Simulation summary

Calculations on gaseous RuCl2(CO) (name: carbonyldichlororuthenium) with CCSD(T)//ωB97X-D3(BJ) (remark: not checked against measurements; a ground state's spin is unsure) yield an adiabatic IP of 9.24 eV. With PBEsol ΔSCF on r²SCAN+rVV10 geometries, we obtain for a C atom (in C14H17Ru; bonded to 2 H and C, and to 2 Ru of the surface) of the adsorbed product of the step Ru(EtCp)2 → C14H17Ru* + H* (Ru(EtCp)2 dissociates at a C-H bond of an ethyl's CH3) on O-precovered Ru(0001) (0.25 ML, hcp sites, 2×2) (coverage 0.99 per nm²) (remark: not checked against measurements; the product may have lower forms) a ΔEB(C 1s) after adding the work function Φ of the adsorbate-free surface, relative to C bound to H, 2 C and Ru in gaseous (EtCp)2Ru (1.43, 1.43 and 2.18 Å from its non-H neighbors) of -0.92 eV. Calculations on a surface Hf atom (bonded to 7 O; 1.8 Å below the adsorbate-free surface's top heavy atom) beside intact adsorbed TaCl5 on HfO2(-111) (monoclinic, hydroxylated, 2.3 terminal OH nm⁻² + 2.3 bridging OH nm⁻²) (coverage 0.76 per nm²) with r²SCAN ΔSCF on r²SCAN+rVV10 geometries (remark: its lab check passed, but had no case like this; its calibration, in a metal, may not carry over; a bond of the surface opens; less sure for a transition metal in a compound) yield a Hf 4f7/2 core-electron binding energy (CEBE) from the adsorbate-free substrate's vacuum level on a scale anchored to one measured line of 21.51 eV. Calculations on an isolated pair of neutral He and Mn atoms (lowest electronic state found, positive if the Mn end is positive) with scalar-relativistic r²SCAN yield a dipole moment at a separation of 2 Å of -1.91 D, a dipole moment at a separation of 2.2 Å of -1.55 D, a dipole moment at a separation of 2.4 Å of -1.22 D, a dipole moment at a separation of 2.6 Å of -0.93 D, a dipole moment at a separation of 2.8 Å of -0.68 D and a dipole moment at a separation of 3 Å of -0.48 D. Calculations on orthorhombic Ni5Al3 (space group Cmmm) (stoichiometric crystal, with the a axis shorter than b) with PBEsol + transition-state theory with r²SCAN vibrations (remark: the same calculation in r2SCAN missed its lab check on diffusion in compounds; a lower path may exist) yield an Ea(Ni, ∥ c, 300 °C) for net transport, non-tracer of 2.95 eV, a log10 D_Ni (cm²/s) at 100 °C, ∥ c, net transport, not tracer of -40.8, a log10 D_Ni (cm²/s) at 300 °C, ∥ c, net transport, not tracer of -26.9 and a log10 D_Ni (cm²/s) at 400 °C, ∥ c, net transport, not tracer of -23.1. With ωB97X-D3(BJ), we obtain for gaseous WF4(NH2)⁻ (triplet, anion of: amidotetrafluorotungsten) a shortest centre–ligand W–F bond distance of 1.919 angstrom, a largest W–F separation between centre and ligand of 2.013 angstrom, an internuclear separation R(W–N) of 1.936 angstrom, a narrowest F–W–F angle of 90 degrees, a ∠(F–W–F)_max of 179 degrees and a F-W-N bond angle (min.) of 89 degrees. Calculations on Ti substituting for Si and paired with an Si self-interstitial in hexagonal Ti5Si3 (space group P6_3/mcm) (lowest such form found) with PBEsol + dilute-defect thermodynamics with r²SCAN vibrations (remark: not checked against measurements) yield a lg cd at thermal equilibrium, 400 °C, stoichiometric material, cd per lattice site of -16.9, a log10 ceq (per lattice site) at 400 °C, Si-rich by 0.2 at.% of -21.7 and a log10 ceq (per lattice site) at 400 °C, Ti-rich by 0.2 at.% of -13.9. Calculations on an Al atom (bonded to 4 O at 1.74 to 1.77 Å; 4.8 Å into the amorphous Al2O3 from the interface) in a stack of amorphous Al2O3 on β-Ga2O3(-201) with HSE06 (remark: one small model of the interface; the glass has partly ordered) yield a ground-state IAO charge of Al of 1.33 e. Calculations on the reaction O-BCl2* + H2O → O-BCl(OH)* + HCl (co-reactant's ligand exchange; following O-H* + BCl3 → O-BCl2* + HCl; the grafted B is bonded to one O and one OH of the surface) on OH-terminated amorphous InGaZnO4 (6.9 OH/nm²) (1.16 nm² cell) with HSE06-D3(BJ)//r²SCAN+rVV10 (remark: r2SCAN+rVV10 missed its lab check on barriers; one patch of a glass that a learned potential made; the barrier may be largely the molecule's release from another site; the saddle covers only part of the step; the saddle may be that of another motion) yield an activation barrier relative to the adsorbed state of 0.47 eV, a relative energy of the transition state (zero = separated reactants) of -0.52 eV and an energetic span of the reaction path, desorption included (largest rise from any state to a later one) of 1.09 eV. With ωB97M-V//ωB97X-D3(BJ), we obtain for the gas-phase ligand exchange IrCl(CO)3 + Zn(C2H5)2 → Ir(C2H5)(CO)3 + Zn(C2H5)Cl a transmission coefficient κ (Eckart tunneling, highest TS, 100 °C) of 1, a transmission coefficient κ (Eckart tunneling, highest TS, 200 °C) of 1, a transmission coefficient κ (Eckart tunneling, highest TS, 300 °C) of 1 and a transmission coefficient κ (Eckart tunneling, highest TS, 400 °C) of 1. With r²SCAN ΔSCF on r²SCAN+rVV10 geometries, we obtain for a C atom (in C16H41HfN4; bonded to 3 H and C; 2.5 Å above the adsorbate-free surface's top heavy atom) of reacted Hf(NEt2)4 (turned into C16H41HfN4 (with H from the slab, on O)) on α-cristobalite SiO2(101) surface with 4.9 single silanol groups per nm² (coverage 0.61 per nm²) (remark: not checked against measurements; other products may be lower) a core-level C 1s binding-energy shift (relative to C bonded to 3 H and C in gaseous Hf(NEt2)4) of 0.63 eV, an initial-state part of the C 1s shift (relative to C bonded to 3 H and C in gaseous Hf(NEt2)4) of 1.10 eV and a final-state (screening) part of the C 1s shift (relative to C bonded to 3 H and C in gaseous Hf(NEt2)4) of -0.47 eV. Calculations on the etch step *Si + *NH2 + HCl(g) → *Si-Cl + NH3(g) (HCl turning NH2 into NH3; once the site has reacted with 2 HCl) on clean β-Si3N4(0001) surface (1.50 nm² cell) with transition-state theory on rev-vdW-DF2//r²SCAN+rVV10 (remark: not checked against measurements; the products lie above the transition state; the surface is metastable, as it has a lower form) yield a log10 of the rate of passage through the TS in s⁻¹ per free site from the gas-phase reactant at 1 Torr and 250 °C of 3.7, a log10 of the rate of passage through the TS in s⁻¹ per free site from the gas-phase reactant at 1 Torr and 600 °C of 3.5, a log₁₀ of the surface reaction rate constant k (s⁻¹) from the adsorbed state at 25 °C of 4.2, a log₁₀ of the surface reaction rate constant k (s⁻¹) from the adsorbed state at 250 °C of 7.9 and a log₁₀ of the surface reaction rate constant k (s⁻¹) from the adsorbed state at 600 °C of 10.0. With ωB97M(2)//PBE0-D3(BJ), we obtain for the gas-phase reaction Ca(allyl)2 → Ca(allyl) + allyl (remark: not checked against measurements) a bond dissociation enthalpy at 298 K of 241.1 kJ/mol. Calculations on one W atom on free-standing monolayer h-BN with a Stone-Wales defect (where it lands from above, in a periodic sheet of 72 atoms) with HSE06+rVV10 on r²SCAN+rVV10 geometries (remark: the atom heals the defect) yield an ε_HOMO relative to E_vac on the atom's side of -4.80 eV and a lowest unoccupied molecular orbital (LUMO) energy with respect to the vacuum on the atom's side of the sheet of -2.57 eV. With harmonic transition-state theory on r²SCAN+rVV10//rev-vdW-DF2, we obtain for the reaction SiH3N(CH3)2* → N(CH3)2* + SiH3* on Si/Ti-terminated C54-TiSi2(131) (axes a < b < c) (remark: the same calculation in rev-vdW-DF2 missed its lab check on barriers) a log10(kf/s⁻¹) at 200 °C of 11.5, a log10(kf/s⁻¹) at 300 °C of 11.7, a log10(kf/s⁻¹) at 400 °C of 11.9, a log10 of the reverse reaction rate per site in s⁻¹ at unit coverages and 300 °C of 5.2 and a log10 γ at 300 °C, γ = reaction probability per gas-surface collision of 0.0. Calculations on a Cl atom (bonded to Nb; Cl-Nb 2.26 Å) of intact adsorbed NbCl5 on 2×1-reconstructed Si(100) slab with both atoms of every dimer singly H-terminated (coverage 0.85 per nm²) with r²SCAN ΔSCF on r²SCAN+rVV10 geometries (remark: not checked against measurements; less sure, as electrons probably drifted into a level that the hole pulls down) yield a Cl 2p3/2 CLS (ref. Cl bonded to Nb in NbCl5 gas, heavy-neighbour distance 2.27 Å) of -1.70 eV and a final-state (screening) part of the Cl 2p3/2 shift (relative to Cl bonded to Nb in gaseous NbCl5, 2.27 Å from its heavy neighbour) of -1.44 eV. Calculations on polar o-HfO2 with 6.25% of the cations replaced by Sn ((111) film at 0% biaxial strain, one quasi-random Hf30Sn2O64 cell) with r²SCAN (remark: not checked against measurements) yield a cell length a of 5.257 angstrom, a b of 5.024 angstrom and a unit-cell edge c of 5.059 angstrom. Calculations on a single Mo atom adsorbed on clean RuAl(110) with transition-state theory on RPBE with rev-vdW-DF2's prefactor (remark: the same calculation in r2SCAN+rVV10 missed its lab check on barriers) yield a per-path rate constant for hopping in the lowest-barrier direction at 25 °C of 6.8e-10 s⁻¹, a per-path rate constant for hopping in the lowest-barrier direction at 100 °C of 1.6e-05 s⁻¹, a per-path rate constant for hopping in the lowest-barrier direction at 250 °C of 1.5 s⁻¹ and a per-path rate constant for hopping in the lowest-barrier direction at 400 °C of 900 s⁻¹. With r²SCAN, we obtain for an O atom (bonded to 3 In and 1 Zn; 2.97 Å from the defect) at interstitial H (charge -1; as H on metal; nearest metals In at 2.0 Å, In at 2.0 Å, In at 2.5 Å, In at 3.0 Å and Zn at 3.1 Å) in a-In–Ga–Zn–O with cation ratio In:Ga:Zn = 10:1:1 (remark: such values missed their lab check; a learned potential made the glass; usually not the lowest form at this charge) a ¹⁷O quadrupolar coupling constant C_Q of 2.69 MHz and a ηQ of 0.62. With r²SCAN, we obtain for nitrogen-vacancy-assisted migration of nitrogen-site manganese in tetragonal TiAlN2 (space group I4_1/amd) (an ordered alloy) (remark: this method missed its lab check; a lower path may be missing) an extrinsic diffusion activation energy (fixed vacancy concentration) of 2.38 eV. Calculations on the reaction NiCp(NO)* → Ni(Cp)* + NO* on Al/Ni-terminated NiAl(110) with harmonic transition-state theory on RPBE//rev-vdW-DF2 yield a log10(kf/s⁻¹) at 200 °C of 6.5, a log10(kf/s⁻¹) at 300 °C of 7.6, a log10(kf/s⁻¹) at 400 °C of 8.5, a log10 of the reverse reaction rate per site in s⁻¹ at unit coverages and 300 °C of 8.4 and a log10 γ at 300 °C, γ = reaction probability per gas-surface collision of -5.2. Calculations on an In atom (in CH3In; bonded to C, and to 3 Mo of the surface) of reacted InMe3 (split into CH3In (on Mo) and 2 × CH3 (on Mo)) on Mo(110)-(2×1)-O (θ = 1/2, 3-fold hollow sites) (coverage 0.89 per nm²) with PBEsol ΔSCF on r²SCAN+rVV10 geometries (remark: its lab check passed, but had no case like this; its calibration, in a metal, may not carry over; other products may be lower) yield an In 3d5/2 binding energy (referenced to the Fermi level, calibrated to one measured line) of 444.51 eV. With PBEsol on rescaled r²SCAN geometries, we obtain for B bound to the Al vacancy in cubic Ni3Al (space group Pm-3m) (B next to 8 Ni, including the vacancy's formation, B taken from B2H6 with release of H2, removed Al referred to the pure element) (remark: not checked against measurements; run without spin, though r2SCAN would give the crystal moments) an E_sol (no ZPE) of 2.45 eV and a solution energy including r2SCAN zero-point energy of 2.07 eV. Calculations on an O atom (in HOZn; bonded to H and Zn, and to Zn of the surface; accepting an H bond from O) of the adsorbed product of the step O-ZnEt* + H2O → O-Zn(OH)* + C2H6 (earlier: ZnEt2 binds at O-H and loses Et as C2H6) on hydroxylated wurtzite ZnO(0001), with 5.6 bridging OH per nm² (coverage 0.92 per nm²) with HSE06 ΔSCF on r²SCAN+rVV10 geometries (remark: its lab check passed, but had no case like this; the slab has an unscreened polarization field; the slab's own field lowers the top's lines by roughly 0.2 eV against the substrate's; the product may have lower forms) yield an O 1s core-electron binding energy (CEBE) from the adsorbate-free substrate's vacuum level on a scale anchored to one measured line of 534.51 eV and an O 1s core-level shift with respect to the substrate line of 1.39 eV. Calculations on an additional H atom in a-WSi2 (in one cell, at the most stable site, with nearby atoms W 1.74, Si 2.11, Si 2.39 Å away) with r²SCAN (remark: a learned potential made the glass) yield a H vibrational frequency (frozen host, lowest of three modes) of 566 cm⁻¹, a H local vibrational mode (LVM) frequency (middle of three, fixed host) of 655 cm⁻¹ and a vibration frequency of the stiffest of the three hydrogen modes in a static host of 1804 cm⁻¹. Calculations on gaseous furan with ωB97X-D3(BJ) yield a least positive CH fragment charge (Hirshfeld) of -0.03 e, a highest net charge on an individual CH group from Hirshfeld population analysis of 0.08 e and a net atomic charge of oxygen in the Hirshfeld scheme of -0.09 e. With HSE06 on r²SCAN geometries, we obtain for an O atom (bonded to 2 Ga and 1 Zn; 2.74 Å from the defect) at an O vacancy (charge 0; the missing O was bonded to 3 In and 1 Ga; nearest metals Ga at 1.7 Å, In at 2.2 Å, In at 2.5 Å, In at 2.6 Å and Zn at 3.1 Å) in a-In–Ga–Zn–O with cation ratio In:Ga:Zn = 1:3:2 (remark: such values missed their lab check; a learned potential made the glass) a ¹⁷O quadrupolar coupling constant C_Q of 4.18 MHz. Calculations on the gas-phase reaction SnMe3(NSi2H6) → SnMe3 + NSi2H6 (NSi2H6: disilylamido) with a collision-limit estimate on ωB97M(2)//PBE0-D3(BJ) (remark: not checked against measurements) yield a log10 of an upper bound on the high-pressure rate constant in s⁻¹ at 200 °C of -22.1, a log10 of an upper bound on the high-pressure rate constant in s⁻¹ at 300 °C of -14.9 and a log10 of an upper bound on the high-pressure rate constant in s⁻¹ at 400 °C of -9.8. With HSE06, we obtain for a pair made of hydrogen in an interstitial position and hydrogen in an interstitial position in corundum (Al2O3) (charge +1, spin 1/2, about C1 symmetry, nucleus: O with 4 Al at 1.88 to 2.01 Å and 1 H at 1.93 Å, 1.93 Å from the atom with the most spin) (remark: this charge is never the stable one) a ¹⁷O principal hyperfine coupling constant (smallest in magnitude) of -25.2 MHz, a ¹⁷O HFC principal value Aii (second largest in magnitude) of -25.3 MHz, a ¹⁷O A-tensor eigenvalue of largest magnitude of -59.3 MHz and a core-polarisation term of the isotropic ¹⁷O HFCC of 8.64 MHz. Calculations on orthorhombic TiNi2Cu (space group Pmmn) (r2SCAN structure, axes a < c < b) with PBEsol + Boltzmann transport with a constant mean free path (remark: the same calculation in r2SCAN missed its lab check; so anisotropic that a polycrystal's value can lie far from the mean) yield an apparent carrier conc. n_Hall at 295 K (from magnitude of avg. RH) of 7.37 ×10²² cm⁻³ and a 295 K Hall mobility per nm of MFP of 0.729 cm² V⁻¹ s⁻¹. Calculations on migration of the boron interstitial in AlN (path: the lowest for long-range travel within one plane, charge +3) with r²SCAN (remark: not checked against measurements) yield an Em(ΔV/V0 = -1.5%, hydrostatic strain) of 1.144 eV, an Em(ΔV/V0 = +1.5%, hydrostatic strain) of 1.090 eV, an Em at -2% biaxial (001) in-plane strain of 1.357 eV, an Em at +2% biaxial (001) in-plane strain of 0.949 eV, an Em under [100] uniaxial stress at -1% strain (most favourable orientation) of 1.102 eV and an Em under [100] uniaxial stress at +1% strain (most favourable orientation) of 1.050 eV. Calculations on the gas-phase reaction WOBr3 → WOBr2 + Br with ωB97M-V//PBE0-D3(BJ) (remark: not checked against measurements; a ground state's spin is unsure) yield an enthalpy change for the reaction at 298 K of 287.6 kJ/mol.